DFT results

HISS predicts that a neutral Pd monovacancy (site 3 of 5) in tetragonal WMnPd14 in P4/mmm (32-atom cell) (remark: doubtful: the cells may be in different spin or electronic states, so their differences needn't come from the stated change) has a N(E) within ~0.4 eV of E_F of 0.474 states/eV per atom, a spin polarisation of the electronic states near the Fermi level of -17.71 % and a net spin magnetization integrated over the cell of 9.637 Bohr magnetons. DFT (PBEsol) predicts that Mg substituting for Pd in PdAl in P213 (12.5% Mg) has a N(E) within ~0.4 eV of E_F of 0.210 states/eV per atom. LDA (VWN) predicts that Ag replacing Ir in cubic Nb3Ir in Pm-3n (1 in 8) has a N(E) within ~0.4 eV of E_F of 0.844 states/eV per atom. r²SCAN+rVV10 gives Li replacing Ni in rhombohedral MoNiAl10 in R-3 (1 in 4) a N(E) within ~0.4 eV of E_F of 0.453 states/eV per atom. DFT (PBEsol) predicts that vanadium replacing Nb (site 1 of 2) in monoclinic Nb6C5 (1 in 18) has a N(E) within ~0.4 eV of E_F of 0.358 states/eV per atom. vdW-DF2 gives Hf replacing Zr (13-fold site) in monoclinic Co2Zr3Si4 in C2/m (1 in 9) a N(E) within ~0.4 eV of E_F of 0.647 states/eV per atom. MGGAC predicts that Fe replacing Ni (next to 1 Co, 1 Ge, 7 Ni and 4 Si) in monoclinic CoNi7Si2Ge2 in Pm (1 in 14) has a N(E) within ~0.4 eV of E_F of 0.536 states/eV per atom. MS2 gives neutral antisite Mo on the Nb sublattice (site 2 of 2) in hexagonal Nb3MoN4 in P-6m2 (32-atom cell) a N(E) within ~0.4 eV of E_F of 0.386 states/eV per atom. DFT-LDA predicts that a neutral Ga monovacancy (10-fold site) in orthorhombic V5Ga3 in Fmmm (32-atom cell) has a N(E) within ~0.4 eV of E_F of 0.804 states/eV per atom. hybrid DFT (HSE06) gives orthorhombic Hf3Co2Si3 in Cmcm a N(E) within ~0.4 eV of E_F of 0.454 states/eV per atom. r²SCAN+D3(BJ) gives trigonal ordered PtS0.25Se1.75 in P3m1 a N(E) within ~0.4 eV of E_F of 0.181 states/eV per atom. r²SCAN+SOC gives a neutral Ge-on-Pd antisite (site 2 of 4) in Zr2Pd9Ge in P4/mmm (24-atom cell) a N(E) within ~0.4 eV of E_F of 0.486 states/eV per atom. DFT (PBEsol) gives a neutral O monovacancy in trigonal LaIrCoO6 in P312 (27-atom cell) a N(E) within ~0.4 eV of E_F of 0.655 states/eV per atom, a spin polarisation of the electronic states near the Fermi level of -12.64 %, a net spin magnetization integrated over the cell of 5.471 Bohr magnetons and a largest on-site spin moment of 0.766 Bohr magnetons. TM predicts that a neutral Hf monovacancy (next to 2 Hf and 7 Ir) in orthorhombic Hf4Ir3Cu in Pmm2 (32-atom cell) has a N(E) within ~0.4 eV of E_F of 0.617 states/eV per atom. SOGGA gives As replacing Si (site 1 of 3) in orthorhombic NbTi5Si6 in Immm (1 in 12) a N(E) within ~0.4 eV of E_F of 0.622 states/eV per atom. DFT (PBEsol) gives a neutral Co vacancy in NbIrCo2 in P4/mmm (32-atom cell) a N(E) within ~0.4 eV of E_F of 0.933 states/eV per atom. DFT-LDA predicts that N replacing B in AlB2-type molybdenum diboride (1 in 16) has a N(E) within ~0.4 eV of E_F of 0.374 states/eV per atom. r²SCAN+rVV10 predicts that W substituting for Ni in L10 NiPt in P4/mmm (1 in 16) has a N(E) within ~0.4 eV of E_F of 0.998 states/eV per atom, a spin polarisation of the electronic states near the Fermi level of -57.93 %, a net spin magnetization integrated over the cell of 17.74 Bohr magnetons and a largest on-site spin moment of 1.009 Bohr magnetons. HISS gives tetragonal LaY4In5 in P4/mmm a N(E) within ~0.4 eV of E_F of 0.432 states/eV per atom. HISS gives Si substituting for C in Ti4NbC4 in I4/m (1 in 16) a N(E) within ~0.4 eV of E_F of 0.279 states/eV per atom. hybrid DFT (HSE06) gives a neutral Rh vacancy (site 1 of 3) in Sc6Rh5Ge in Immm (24-atom cell) a N(E) within ~0.4 eV of E_F of 0.377 states/eV per atom. DFT-LDA predicts that neutral antisite N on the Ga sublattice (4-fold site) in rhombohedral Ba6Ga5N in R-3c (24-atom cell) has a N(E) within ~0.4 eV of E_F of 0.585 states/eV per atom. DFT (r2SCAN) predicts that Si replacing C (next to 6 Hf) in monoclinic Hf2Ta4C5 in C2/m (1 in 15) has a N(E) within ~0.4 eV of E_F of 0.312 states/eV per atom. DFT (r2SCAN) predicts that cubic Sc4NiPt3Cu4Sn4 in P-43m has a N(E) within ~0.4 eV of E_F of 0.335 states/eV per atom and a ΔE_mix vs. F-43m ScPtCuSn and F-43m ScNiCuSn of 1.082 meV atom⁻¹.